| Crystal | Symmetry | System | Functional | Remark | ΔE_sub [eV] |
|---|---|---|---|---|---|
| NbMoCo6 | P-6m2, no. 187 | Au atom occupying a Co lattice site (Au_Co) (site 2 of 2), 1 of 18 replaced | r2SCAN meta-GGA | doubtful: the cells may be in different spin or electronic states, so their differences needn't come from the stated change | -0.1 |
| Mg6AlSn | P-6m2, no. 187 | Cd atom occupying a Mg lattice site (Cd_Mg) (site 2 of 2), 1 of 18 replaced | r2SCAN meta-GGA | - | 0.1 |
| WMoO6 | P4/nmm | Ta substituting for Mo, 1 in 4 | DFT (PBE) | - | -1.4 |
| layered hexagonal AlN | P63/mmc | S substituting for N, 1 in 24 | vdW-DF2 | doubtful: it includes the strain energy of another functional's geometry | 5.9 |
| ordered InSe0.5S0.5 | - | Te atom occupying a Se lattice site (Te_Se) in a sheet, 1 of 9 replaced | DFT (PBEsol) | doubtful: it includes the strain energy of another functional's geometry | 0.6 |
| ordered Ba0.75Sr0.25Si2 | C2/m, no. 12 | In atom occupying a Si lattice site (In_Si) (site 3 of 4), 1 of 24 replaced | DFT (PBEsol) | - | 0.3 |
| Zr5Al2C3 | C2/m, no. 12 | Ti atom occupying a Zr lattice site (Ti_Zr) (site 3 of 3), 1 of 15 replaced | r2SCAN meta-GGA | - | 0.2 |
| InGa3Al2P6 | Pmm2, no. 25 | Pb atom occupying an Al lattice site (Pb_Al), 1 of 4 replaced | DFT-LDA | doubtful: it includes the strain energy of another functional's geometry | 2.5 |
| CaMgF4 | Cmmm | Sb substituting for Mg, 1 in 4 | LAK | doubtful: it includes the strain energy of another functional's geometry | 6.0 |
| molybdenite (molybdenum disulphide) | P6_3/mmc, no. 194 | Nb atom occupying a Mo lattice site (Nb_Mo), (0001)-oriented, in-plane biaxial strain of +1.5%, 1 of 8 sites doped | PBE+rVV10L | doubtful: it includes the strain energy of another functional's geometry | -0.5 |
| tungsten phosphide | I4_1md, no. 109 | S atom occupying a P lattice site (S_P), 1 of 18 replaced | DFT (PBEsol) | - | 0.9 |
| Zr2TiSiO8 | I-4m2, no. 119 | Bi atom occupying a Ti lattice site (Bi_Ti), 1 of 4 replaced | DFT (PBE) | - | 8.2 |